formula & space group & case & method & result \\
\hline
Zr₆Sn₁₆TaMoO₄₈ & #162 & - & DFT (r2SCAN) & bulk modulus 202 GPa \\
CsAlTiO₄ & #33 & - & r²SCAN+rVV10 & magnetic moment 0.00 μB per atom \\
D03 Ta₃W & - & - & a learned potential, on slabs that it relaxed and DFT didn't & mean surface energy of the equilibrium shape, from slabs that a learned potential relaxed and DFT didn't 3.19 J/m²; share of the equilibrium shape on its main form of face, from slabs that a learned potential relaxed and DFT didn't 62 %; flatness of the equilibrium shape, from slabs that a learned potential relaxed and DFT didn't 1; elongation of the equilibrium shape, from slabs that a learned potential relaxed and DFT didn't 1; sphericity of the equilibrium shape, from slabs that a learned potential relaxed and DFT didn't 0.96 \\
Cu4Si4As4SeS3 & Pm & no spin & hybrid DFT (HSE06) & formation energy -0.35 eV per atom \\